CoSi2 (space group Fm-3m), randomly placed Cl atoms on Co sites, 12.1 per 100 lattice sites, or 36% of the Co sites, atoms at rest, averaged over directions / PBEsol + Kubo-Greenwood (remark: the true value may be far higher, owing to localization; the lattice partly rebuilt itself on relaxing; a cell changed shape, which a film might not allow; not fully relaxed) / residual resistivity 430 μΩ cm / residual resistivity per defect concentration 36 μΩ cm per % of sites